DFT results

In experiments on the interface of Si with HfO2, the valence band offset is 3.1 eV (Si's edge is the higher, film, XPS) and the conduction band offset is 1.5 eV (HfO2's edge is the higher, film, XPS). We ran r2SCAN+rVV10 with HSE06 band edges on a cubic Si(100)/t-HfO2(100) heterostructure, lattice match 2 and found that its valence offset (film less substrate) is 3.79 eV and its conduction offset (film less substrate) is -1.40 eV.

We ran r2SCAN+rVV10 with HSE06 band edges on an orthorhombic perovskite YScO3(100)/orthorhombic perovskite BaTiO3(010) heterostructure, lattice match 2 and found that its valence offset (film less substrate) is -0.0535 eV and its conduction offset (film less substrate) is 2.73 eV.

We ran r2SCAN+rVV10 with HSE06 band edges on Fd-3m MgAl2O4(110) on P4mm BaTiO3(110) and found that its valence offset (film less substrate) is -0.533 eV and its conduction offset (film less substrate) is 3.45 eV.

When an orthorhombic ScAlO3(100)/rhombohedral SbI3(10-11) heterostructure is calculated with r2SCAN+rVV10 with HSE06 band edges, the valence offset (film less substrate) is -2.19 eV and the conduction offset (film less substrate) is 2.16 eV.

When a cubic SrF2(110)/tetragonal CaO2(001) heterostructure is calculated with r2SCAN+rVV10 with HSE06 band edges, the valence offset (film less substrate) is -3.08 eV and the conduction offset (film less substrate) is 0.882 eV.

When a trigonal ZrSe2(0001)/trigonal HfSe2(0001) heterostructure is calculated with r2SCAN+rVV10 with HSE06 band edges, the valence offset (film less substrate) is 0.00211 eV and the conduction offset (film less substrate) is -0.151 eV.

We ran r2SCAN+rVV10 with HSE06 band edges on I-42d CuAlS2(110) on Ia-3 Y2O3(110) and found that its valence offset (film less substrate) is 2.89 eV and its conduction offset (film less substrate) is 0.344 eV.

We ran r2SCAN+rVV10 with HSE06 band edges on a cubic CaO(100)/rhombohedral SrNiF6(10-10) heterostructure and found that its valence offset (film less substrate) is 2.50 eV and its conduction offset (film less substrate) is 3.98 eV.

When Fm-3m CaF2(111) on Fm-3m K2PdCl6(111) is calculated with r2SCAN+rVV10 with HSE06 band edges, the valence offset (film less substrate) is -1.29 eV and the conduction offset (film less substrate) is 6.06 eV.

We ran r2SCAN+rVV10 with HSE06 band edges on a cubic CaSe(100)/PbFCl-type LaSF(001) heterostructure and found that its valence offset (film less substrate) is 0.946 eV and its conduction offset (film less substrate) is 1.44 eV.

We ran r2SCAN+rVV10 with HSE06 band edges on a cubic ZnSe(110)/cubic CaO(100) heterostructure and found that its valence offset (film less substrate) is 0.555 eV and its conduction offset (film less substrate) is -2.42 eV.

We ran r2SCAN+rVV10 with HSE06 band edges on a B1 MgO(100)/orthorhombic BaMgF4(010) heterostructure and found that its valence offset (film less substrate) is 4.17 eV and its conduction offset (film less substrate) is 1.40 eV.

We ran r2SCAN+rVV10 with HSE06 band edges on a hexagonal ZnO(0001)A/trigonal Tm2O2S(0001) heterostructure (remark: 4f levels left out) and found that its valence offset (film less substrate) is -0.582 eV and its conduction offset (film less substrate) is -2.19 eV.

We ran r2SCAN+rVV10 with HSE06 band edges on a tetragonal PbClF(001)/tetragonal ThOTe(001) heterostructure and found that its valence offset (film less substrate) is -2.51 eV and its conduction offset (film less substrate) is 1.24 eV.

When Pnma SnSe(100) on F-43m InP(110) is calculated with r2SCAN+rVV10 with HSE06 band edges, the valence offset (film less substrate) is 0.313 eV and the conduction offset (film less substrate) is -0.0862 eV.

When a trigonal SiO2(01-11)/hexagonal CdSe(11-20) heterostructure is calculated with r2SCAN+rVV10 with HSE06 band edges, the valence offset (film less substrate) is -2.91 eV and the conduction offset (film less substrate) is 3.50 eV.

When R-3m Ba3P2O8(0001) on R-3m Sr3V2O8(0001) is calculated with r2SCAN+rVV10 with HSE06 band edges, the valence offset (film less substrate) is -0.191 eV and the conduction offset (film less substrate) is 1.63 eV.

Measurements on the interface of Si with CuInS2 find a valence band offset of 0.08 eV (in size, core-level XPS). We ran r2SCAN+rVV10 with HSE06 band edges on I-42d CuInS2(110) on Fd-3m Si(110) and found that its valence offset (film less substrate) is -0.534 eV and its conduction offset (film less substrate) is -0.461 eV.

We ran r2SCAN+rVV10 with HSE06 band edges on Fm-3m Xe(100) on P-4m2 InGaAs2(100) [zincblende (110)] and found that its valence offset (film less substrate) is -3.19 eV and its conduction offset (film less substrate) is 3.22 eV.

We ran r2SCAN+rVV10 with HSE06 band edges on an orthorhombic CaSnO3(001)/orthorhombic BaSiN2(010) heterostructure and found that its valence offset (film less substrate) is -3.37 eV and its conduction offset (film less substrate) is -3.30 eV.

When P-4m2 AlGaAs2(100) [zincblende (110)] on C2/c ZrMo2O8(001) is calculated with r2SCAN+rVV10 with HSE06 band edges, the valence offset (film less substrate) is 3.84 eV and the conduction offset (film less substrate) is 1.26 eV.

When an α-GaF3(01-12)/rhombohedral RhF3(01-12) heterostructure is calculated with r2SCAN+rVV10 with HSE06 band edges, the valence offset (film less substrate) is -3.10 eV and the conduction offset (film less substrate) is 1.46 eV.

When Fm-3m CaF2(110) on Pnma NaMgF3(001) is calculated with r2SCAN+rVV10 with HSE06 band edges, the valence offset (film less substrate) is 1.25 eV and the conduction offset (film less substrate) is 1.14 eV.

We ran r2SCAN+rVV10 with HSE06 band edges on a cubic LiCl(100)/cubic BeS(110) heterostructure and found that its valence offset (film less substrate) is -1.43 eV and its conduction offset (film less substrate) is 2.38 eV.